Calculated properties

- PdCuAl2 in Fm-3m: HSE06 (remark: doubtful: it includes the strain energy of another functional's geometry) heat of formation -0.65 eV per atom
- LaZrCo2Ge2 in P-3m1: r²SCAN (remark: without LO-TO splitting) highest optical phonon frequency at Γ 241 cm⁻¹